Calculated properties

1. amorphous InGaZnO₄ generated with a cooling rate of 270 K/ps, Zn atom (neighbours O at 1.87, 1.98, 2.04 and 2.31 Å; nearest metal Zn at 2.77 Å; 2.53 Å from the defect) at interstitial H (charge +1; as a hydroxyl; nearest metals Ga at 2.3 Å, Zn at 2.5 Å, Zn at 2.6 Å, Ga at 2.6 Å and Zn at 2.8 Å): r2SCAN ΔSCF (remark: not checked against measurements; a learned potential made the glass; includes a lasting rearrangement of the glass; without the cell's charged background, about 0.2 eV higher per unit of positive charge) ΔEB(Zn 2p) with respect to the pristine-film Zn average 0.51 eV